{"formula": "In2Al2GaAs4Sb", "sg": "Imm2", "xc": "r²SCAN", "harmonic mean of the directional hole effective masses [m₀]": 0.151, "enthalpy of mixing ΔH_mix from the Imm2 end members In2Ga3As4Sb and In2Al3As4Sb [meV/atom]": -5.051}
{"formula": "Y3Cu8Ga", "sg": "Cm", "case": "Pd substituting for Cu (site 2 of 4), 1 in 24", "xc": "HSE06", "density of states within about 0.4 eV of the Fermi energy [states/eV per atom]": 0.424}
{"formula": "In3Al2GaP6", "sg": "Cm", "xc": "r²SCAN", "formation energy [eV per atom]": -0.50}
{"formula": "Ca2Ni3P4", "sg": "P-4m2", "case": "neutral V(Ni) center (site 3 of 3), 36-atom cell, from the pure elements", "xc": "PBEsol", "formation energy [eV]": 1.50}
{"formula": "CsK2At3", "sg": "P-3m1", "case": "(10-10) surface, 18.1 Å film", "xc": "LDA", "VBM depth below vacuum [eV]": 4.61}
{"formula": "Ga4Al2N5P", "sg": "Cm", "case": "C(P) center, 1 in 6", "xc": "HSE12s", "remark": "doubtful: the k-mesh, or the interpolation on it, may be too coarse", "net spin magnetisation per cell [Bohr magnetons]": 1, "highest spin moment of any atom [Bohr magnetons]": 0.172}
{"formula": "Ni6Ge2Si", "sg": "P-62m", "case": "(10-10) surface, 11.1 Å film", "xc": "PBEsol", "WF [eV]": 4.95}
{"formula": "InCdTiCl6", "sg": "P312", "case": "neutral In(i) center, 27-atom cell, from the pure elements", "xc": "HSE06", "remark": "doubtful: it includes the strain energy of another functional's geometry", "formation energy [eV]": 1.26}